DFT results

orthorhombic AgCa [Cmcm], +1% biaxial (001) strain at constant perpendicular cell length | PBE+D3 | density of states within about 0.2 eV of the Fermi level: 0.587 states/eV per atom | mean Fermi velocity: 5.570 10⁵ m/s
rhombohedral Nb2LiNaO6 [R3] | GGA-PBE | formation energy: -2.53 eV/atom
Ca2ScNbO6 [P4/mmm] | HSE06 | calculated smallest direct gap: 2.771 eV
orthorhombic NbTaCN [Pmm2] | SCAN | density of states within about 0.2 eV of the Fermi level: 0.501 states/eV per atom
cubic Mo2Ni [Fm-3m] | r²SCAN | density of states within about 0.2 eV of the Fermi level: 1.212 states/eV per atom | mean Fermi velocity: 3.659 10⁵ m/s
Cu2CrSnS4 [I-42m] | MACE-MPA-0 (machine-learned potential) (remark: doubtful: it relaxed to a cell whose proportions differ from the given one's by over 8%) | shear modulus (Hill average): 11.41 GPa | Young's modulus (Hill average): 32.22 GPa | elastic constant C11: 71.78 GPa | elastic constant C12: 57.16 GPa | elastic constant C13: 55.13 GPa | elastic constant C33: 69.59 GPa
tetragonal Ca5OTe4 [I4/mmm] | LAK (remark: doubtful: it includes the strain energy of another functional's geometry) | formation energy: -1.80 eV/atom
cubic cesium hexabromoselenate [Fm-3m] | HSE06@PBE | calculated smallest direct gap: 2.896 eV
orthorhombic nickel monosilicide [Pmmn], uniaxial strain ε = +3.6% along [010] | GGA-PBE | longest distance from Si to its first shell of neighbours: 2.693 Å | mean transverse strain: -1.640 %
tetragonal GaAl2As3 [I-4m2], +3% biaxial (110) strain at constant perpendicular cell length | SCAN | hole mass (harmonic mean over directions): 0.172 m_e | energy relative to the unstrained cell: 21.19 meV/atom | mean in-plane stress, positive in tension: 4.582 GPa
tetragonal Zn2CdSb2 [P-42m] | SevenNet-0 (machine-learned potential) | volume: 27.7 Å³/atom
monoclinic Sn4GePb3 [Pm] | GGA-PBE | volume: 37.6 Å³/atom